IrBaO2 (Cmcm) was studied in r2SCAN+D3(BJ), where its formation energy from the elements equals -1.77 eV atom⁻¹.

Al2Cd4AsPN8 (Pm) was studied in GGA-PBEsol, where its formation energy from the elements equals -0.33 eV atom⁻¹.

SnCdPb4Se6 (P-3m1) was studied in HSE06, where its formation energy from the elements equals -0.57 eV atom⁻¹.

Within WC, Cs3OI (Pm-3m) is found to have a formation energy from the elements of -1.30 eV atom⁻¹.

Within r²SCAN, Nb4SiC2Sb (P-6m2) is found to have a formation energy from the elements of -0.56 eV atom⁻¹.

Within r²SCAN, Al4Ti5Y (P4/mmm) is found to have a formation energy from the elements of -0.26 eV atom⁻¹.

Within HSE06, BaMgNa2V2O8 (P-3) is found to have a formation energy from the elements of -2.64 eV atom⁻¹.

Within r²SCAN, WMo3C4 (P-6m2) is found to have a formation energy from the elements of -0.22 eV atom⁻¹.